Calculated properties

When the model's only Si atom bonded to five O in the amorphous SiO2 in a stack of (100)-oriented orthorhombic Hf0.5Zr0.5O2 on amorphous SiO2 is calculated with PBEsol on HSE06 geometries (remark: atoms' shifts narrowly missed their lab check; one small model of the interface; the alloy is an ordered stand-in; the frozen core made Si's shifts 12% too large in test molecules), the initial-state Si 2p chemical shift referenced to the mean peak position inside the amorphous SiO2 layer is -0.16 eV.